Simulation summary

| crystal | space group | method | result |
|---|---|---|---|
| monoclinic V2CeBa3O9 | C2, no. 5 | r²SCAN+U shifted to the HSE06 gap | calculated absorption onset energy minus bandgap 0.10 eV; photon energy at which the direct absorption coefficient reaches 10 μm⁻¹ 2.94 eV; linear absorption coefficient (direct transitions, 589 nm) 0.00 per μm; ideal PCE at 0.5 μm absorber thickness (direct transitions only) 6.1 % |
| half-Heusler ZrIrAs | F-43m | DFT-r2SCAN | m_e* 0.13 m_0 |
| tetragonal Ga3Pt4PdSr2 | P-4m2, no. 115 | DFT-r2SCAN | Sr 4d partial density of states at the Fermi level per eV per Sr atom 0.37; Pd 4d partial density of states at the Fermi level per eV per Pd atom 0.43; Pt 5d partial density of states at the Fermi level per eV per Pt atom 0.22; Ga 4s partial density of states at the Fermi level per eV per Ga atom 0.085; Ga 4p partial density of states at the Fermi level per eV per Ga atom 0.42 |
| monoclinic thulium oxide | - | DFT-r2SCAN | d_NN(Tm–O) 2.14 Å |